DFT results

We ran r2SCAN with spin–orbit coupling on pyrite CuTe<sub>2</sub> (relaxed using the r2SCAN functional) and found that its mean Fermi velocity is 4.09 ×10⁵ m/s.
When a Cl atom (in Cl4Ta; bonded to Ta; accepting an H bond from O; one of 2 alike) of reacted TaCl5 (split into Cl4Ta (on In and O) and Cl (on Ga)) on amorphous InGaZnO<sub>4</sub> with 6.9 OH groups/nm² (surface concentration Γ = 0.86 nm⁻²) is calculated with PBEsol ΔSCF on r2SCAN+rVV10 geometries (remark: its lab check passed, but had no case like this; one small patch, and a learned potential made the glass; the surface is metastable, as it has a lower form; other products may be lower), the core-level Cl 2p3/2 binding energy (from the vacuum level of the adsorbate-free surface, calibrated to one measured line) is 203.49 eV.
We ran DFT-LDA on a 4-layer stack of MoSi2N4 in AbBcBbA BcCaCcB AbBcBbA BcCaCcB stacking (site order: bottom to top, uppercase = anion) (remark: not checked against measurements; the LDA lacks long-range dispersion) and found that its interlayer binding energy (per interface) is 9.08 meV/Å².
When AlCl3 adsorbed on bare Ti-terminated TiN(111) (coverage 1.08 per nm², intact) is calculated with r2SCAN+rVV10 (remark: the slab's magnetism is unchecked; the slab's magnetism is probably much exaggerated; at best metastable, as a reacted form is lower in r2SCAN+rVV10), the shortest bond from adsorbate Al to surface Ti is 2.74 Å, the shortest bond from adsorbate Cl to surface Ti is 2.69 Å and the largest change in Al-Cl bond length on adsorption is 0.121 Å.
We ran r2SCAN+rVV10 on the reaction GeCl2(g) → GeCl2* (addition to dangling bonds; the Ge atom bridges the two sites) at two neighbouring rebonded atoms at a step's foot (bare Si and bare Si) on H-covered Si(001)-(2×1) with rebonded SB step edges, apart from the reacting sites (4.73 nm² surface cell) (remark: this method missed its lab check on barriers; no saddle was found; other bonds change too) and found that its activation barrier (from the adsorbed state) is 0.37 eV.
We ran scalar-relativistic r2SCAN on the isolated neutral Mo–Cs diatomic system (most stable electronic state found within the spin-unrestricted approach) and found that its expectation value of S² (1.4 Å apart) is 3.76, its expectation value of S² (1.5 Å apart) is 3.76, its expectation value of S² (1.6 Å apart) is 3.76, its expectation value of S² (1.8 Å apart) is 3.77, its expectation value of S² (2 Å apart) is 3.78 and its expectation value of S² (2.2 Å apart) is 8.81.
We ran PBE0-D3(BJ)//ωB97X-D3(BJ) on gaseous OBr2 (name: oxygen dibromide) (remark: not checked against measurements) and found that its vertical ionization energy is 10.02 eV, its vertical electron affinity is 1.66 eV, its adiabatic electron affinity is 2.62 eV and its anion vertical detachment energy is 3.58 eV.
When a lone Mo adatom on the Co-alloyed Ru(0001) surface, with Co in 25% of top-layer sites is calculated with DFT (PBEsol) (remark: the added element's arrangement is assumed), the distance to the nearest Ru atom (at its lowest site) is 2.33 Å, the height above the clean surface's outermost atom (at its lowest site) is 1.69 Å, the Bader charge (at its lowest site) is 0.46 e and the magnitude of its Hirshfeld spin moment (at its lowest site) is 0.02 μB.
We ran PBE0-D3(BJ)//ωB97X-D3(BJ) on the gas-phase dissociative ionization e⁻ + AlCl3(NHMe2) → AlCl3⁺ + HNMe2 + 2 e⁻ (remark: not checked against measurements) and found that its thermochemical threshold energy at 0 K is 13.06 eV.
When the O atom (of those within 4 Å) whose 1s level changes most at interstitial H (charge -1) in gallium zinc oxide (amorphous, 1 Ga per 2 Zn) is calculated with r2SCAN ΔSCF (remark: not checked against measurements; a learned potential made the glass; some sites include a lasting rearrangement of the glass; most sites probably have a lower form), the scatter (1σ) of the core-level O 1s binding-energy shift (over 8 sites) is 0.25 eV.
When tetragonal (P42/nmc) HfO2 with La on 6.25% of the cation sites and compensating vacancies on 1.56% of the O sites (clamped to the polar phase's (111) plane at +2% biaxial strain, in its own lowest orientation, one quasi-random Hf30La2O63 cell) is calculated with r2SCAN+rVV10 (remark: not checked against measurements; the tetragonal cell is distorted, and is tetragonal only on average), the calculated band gap (counting any defect levels) is 4.65 eV.
When an In atom (bonded to 5 O; 2.16 Å from the defect) at an O vacancy holding one H (charge -1; as H on metal; the missing O was bonded to 3 In; nearest metals In at 1.9 Å, In at 2.2 Å, In at 2.4 Å, In at 2.5 Å and Ga at 3.6 Å) in amorphous In-Ga-Zn oxide (In:Ga:Zn = 5:1:6) is calculated with r2SCAN meta-GGA (remark: such values missed their lab check, which had only other elements; a learned potential made the glass; it may ionize in a larger cell; metals trap two of the electrons, and in HSE06 such forms are almost never as stable as charge +1; includes a lasting rearrangement of the glass), the quadrupole coupling C_Q of ¹¹⁵In is -203 MHz and the field-gradient asymmetry η is 0.30.